We ran DFT-r2SCAN on orthorhombic La₂Rh₂Al in Immm, #71 and found that its 5d orbital population per La atom (occupied states) is 2.1, its normalized first moment of the occupied La 5d projected density of states about EF is -2.27 eV, its 4f orbital population per La atom (occupied states) is 0.2, its normalized first moment of the occupied La 4f projected density of states about EF is -1.83 eV, its 4d orbital population per Rh atom (occupied states) is 8.4 and its normalized first moment of the occupied Rh 4d projected density of states about EF is -2.44 eV.
We ran r2SCAN+U on triclinic MgTi₂O₄ in P1, #1 and found that its 3d orbital population per Ti atom (occupied states) is 2.2, its Ti 3d-band center vs. VBM (occupied states) is -4.05 eV, its 2p orbital population per O atom (occupied states) is 5.1 and its O 2p-band center vs. VBM (occupied states) is -5.72 eV.
We ran DFT-r2SCAN on orthorhombic La₄Ni₃Ge₈ in Pmm2, #25 and found that its 4s orbital population per Ge atom (occupied states) is 1.4, its normalized first moment of the occupied Ge 4s projected density of states about EF is -8.51 eV, its 4p orbital population per Ge atom (occupied states) is 2.8 and its normalized first moment of the occupied Ge 4p projected density of states about EF is -2.80 eV.
When rhombohedral KCeO₂ in R3̄m, #166 is calculated with r2SCAN+U, the 2p orbital population per O atom (occupied states) is 4.9 and the O 2p-band center vs. VBM (occupied states) is -3.91 eV.
We ran r2SCAN+rVV10 on CsRb2BiCl6 in P21/c and found that its 6p orbital population per Bi atom (occupied states) is 1.8, its 3p orbital population per Cl atom (occupied states) is 5.6 and its Cl 3p-band center vs. VBM (occupied states) is -1.39 eV.
When monoclinic Cu₂InSeS₂ in Cc, #9 is calculated with DFT-r2SCAN, the 3d orbital population per Cu atom (occupied states) is 9.6, the normalized first moment of the occupied Cu 3d projected density of states about EF is -2.16 eV, the 5s orbital population per In atom (occupied states) is 1.0, the normalized first moment of the occupied In 5s projected density of states about EF is -6.58 eV, the 5p orbital population per In atom (occupied states) is 1.6 and the 4p orbital population per Se atom (occupied states) is 4.6.
When monoclinic Hf₂Ti₄Au₃C₃ in C2/c, #15 is calculated with DFT-r2SCAN, the 2p orbital population per C atom (occupied states) is 3.4 and the normalized first moment of the occupied C 2p projected density of states about EF is -3.45 eV.
We ran r2SCAN+U on monoclinic Y₂FeAlO₆ in P2₁/c, #14 and found that its 2p orbital population per O atom (occupied states) is 5.1 and its O 2p-band center vs. VBM (occupied states) is -2.38 eV.
We ran DFT-r2SCAN on monoclinic Y₄CTe₂S in P2/m, #10 and found that its 4d orbital population per Y atom (occupied states) is 2.0, its 2p orbital population per C atom (occupied states) is 3.4, its normalized first moment of the occupied C 2p projected density of states about EF is -2.25 eV, its 5s orbital population per Te atom (occupied states) is 1.6, its normalized first moment of the occupied Te 5s projected density of states about EF is -12.06 eV and its 5p orbital population per Te atom (occupied states) is 4.6.
When hexagonal Sc₃PdAl₃Ge₂ in P6̄2m, #189 is calculated with DFT-r2SCAN, the 4s orbital population per Ge atom (occupied states) is 1.3, the normalized first moment of the occupied Ge 4s projected density of states about EF is -9.55 eV, the 4p orbital population per Ge atom (occupied states) is 3.2 and the normalized first moment of the occupied Ge 4p projected density of states about EF is -3.53 eV.
We ran r2SCAN+rVV10 on rhombohedral Tl₄Nd₃TmS₈ in R3̄m, #166 and found that its 6s orbital population per Tl atom (occupied states) is 1.9, its Tl 6s-band center vs. VBM (occupied states) is -4.54 eV, its 6p orbital population per Tl atom (occupied states) is 0.9, its 5d orbital population per Nd atom (occupied states) is 1.8, its 5d orbital population per Tm atom (occupied states) is 1.8 and its 3p orbital population per S atom (occupied states) is 4.7.
When K2NbCl6 in P4/mnc is calculated with r2SCAN+rVV10, the 3p orbital population per K atom (occupied states) is 6.0, the K 3p-band center vs. VBM (occupied states) is -13.90 eV, the 4d orbital population per Nb atom (occupied states) is 3.5, the 3p orbital population per Cl atom (occupied states) is 5.5 and the Cl 3p-band center vs. VBM (occupied states) is -3.97 eV.